Computed values

Crystal  Symmetry  Method  Result
CoNiPd2As2  No. 72  DFT-r2SCAN  stiffness matrix element C11 195 GPa; stiffness matrix element C12 139 GPa; stiffness matrix element C13 147 GPa; stiffness matrix element C22 280 GPa; stiffness matrix element C23 138 GPa; stiffness matrix element C33 191 GPa
Ba2Pd2Ga3  No. 12  DFT-r2SCAN  stiffness matrix element C44 43.7 GPa; stiffness matrix element C55 23.9 GPa; stiffness matrix element C66 12.5 GPa; stiffness matrix element C15 -10.2 GPa; stiffness matrix element C25 1.4 GPa; stiffness matrix element C35 18.9 GPa
Fe7Ga3  No. 12  DFT-r2SCAN  stiffness matrix element C11 196 GPa; stiffness matrix element C12 157 GPa; stiffness matrix element C13 95.0 GPa; stiffness matrix element C22 175 GPa; stiffness matrix element C23 148 GPa; stiffness matrix element C33 218 GPa
CuIn3Se5  P1  r2SCAN+rVV10  stiffness matrix element C24 7.6 GPa; stiffness matrix element C25 -0.7 GPa; stiffness matrix element C26 -1.0 GPa; stiffness matrix element C34 -6.3 GPa; stiffness matrix element C35 0.5 GPa; stiffness matrix element C36 0.1 GPa